DFT results

Compound & Case & Theory & Remark & Result \\
\hline
the Σ25 (430)[001] symmetric tilt grain boundary in bcc W & - & DFT-r2SCAN & not checked against measurements & work of separation per unit area 5.46 J m⁻² \\
Σ3 (11 11 1̄)/(115)[11̄0] asymmetric tilt grain boundary in fcc Cu & - & RPBE & not checked against measurements; may depend on the cell's size & work of separation per unit area 2.32 J m⁻² \\
(110) twin boundary of C54-type TiSi₂ & a, b, c in order of increasing length & RPBE & not checked against measurements; a lower structure may exist & work of separation per unit area 2.73 J m⁻² \\
Σ11 (771̄)/(5̄5̄7) ATGB (tilt axis [11̄0]) in fcc-Ir & - & DFT-PBEsol & not checked against measurements & work of separation per unit area 4.58 J m⁻² \\
Σ31 (7-32)[11-2] symmetric tilt grain boundary in fcc Rh & - & DFT-r2SCAN & not checked against measurements & work of separation per unit area 4.11 J m⁻² \\
[001]-axis Σ17 (410) STGB in Si (A4, diamond structure) & - & DFT-PBEsol & not checked against measurements & work of separation per unit area 2.29 J m⁻² \\
[11̄00] symmetric tilt grain boundary with (112̄8) boundary plane in hcp Zr & - & DFT-PBEsol & not checked against measurements; the work of separation may be too high; may not be converged; may depend on the cell's size; the boundary is a wide layer & work of separation per unit area 3.28 J m⁻² \\
Σ43 (335)[1-10] symmetric tilt grain boundary in CsCl-type RuAl & - & DFT-r2SCAN & not checked against measurements; may depend on the cell's size & work of separation per unit area 4.24 J m⁻² \\
Σ9 [11̄0] ATGB with (5 5 11) and (1 1 13) boundary planes in Al (fcc) & - & DFT-r2SCAN & not checked against measurements; may depend on the cell's size & work of separation per unit area 1.71 J m⁻² \\
the Σ9 (114)[1-10] symmetric tilt grain boundary in bcc Ta & - & DFT-PBEsol & not checked against measurements; may depend on the cell's size & work of separation per unit area 4.59 J m⁻² \\
Σ5 (310)[001] symmetric tilt grain boundary in CsCl-type NiAl & - & RPBE & not checked against measurements & work of separation per unit area 2.84 J m⁻² \\
the Σ35 (513)[11-2] symmetric tilt grain boundary in bcc Mo & - & DFT-PBEsol & not checked against measurements & work of separation per unit area 4.70 J m⁻² \\
Σ19 (32-50) twin boundary in WC-type TaN & - & DFT-PBEsol & not checked against measurements; a lower structure may exist & work of separation per unit area 4.57 J m⁻² \\
Σ11 (441)/(-2-25)[1-10] asymmetric tilt grain boundary in CsCl-type IrAl & - & RPBE & not checked against measurements & work of separation per unit area 2.71 J m⁻² \\
the hcp Ru(0001) / 7.1 Cl atoms per nm² / fcc Rh(111) junction & listed from the bottom up, strained by up to 0.3%, close-packed rows parallel & RPBE & the same calculation in r2SCAN missed its lab check; an idealized interface & work of separation W_sep at the weakest plane 0.62 J m⁻² \\
the (10-12)[1-210] symmetric tilt grain boundary in hcp Os & - & DFT-r2SCAN & not checked against measurements & work of separation per unit area 6.47 J m⁻² \\